Formula & System & Functional & Remark & Result \\
\hline
bare Ir(111) & C atom (bonded to 3 H and C) of intact adsorbed acetic acid, coverage 0.98 per nm² & RPBE ΔSCF on r2SCAN+rVV10 geometries & the hole is probably overscreened in this small cell; a charge-transfer final state, so the main line may lie higher & C 1s core-level binding energy (CLBE, Fermi-level reference, aligned to one measured peak) 285.76 eV \\
a-InGaZnO$_{4}$ at a low density of 4.75 g/cm³ & O atom (neighbours Ga at 1.84 Å (which has 4 O), Zn at 1.88 Å (3 O), Ga at 1.98 Å (3 O); 3.1 Å from the defect) at an O vacancy (charge 0; the missing O was bonded to 1 Ga and 2 Zn; nearest metals Ga at 1.5 Å, Zn at 1.7 Å, Zn at 2.8 Å, In at 3.1 Å and Ga at 3.6 Å) & r2SCAN & such values missed their lab check; a learned potential made the glass & ¹⁷O QCC (C_Q) 5.19 MHz; quadrupole asymmetry parameter η 0.35 \\